Calculated properties

Q: What does DFT (r2SCAN) give for Fe5CoPd2N2 in I4/mmm?
A: The formation energy is -0.15 eV per atom.

Q: What does DFT (r2SCAN) give for Pd3Ge in Cmcm?
A: The formation energy is -0.40 eV per atom.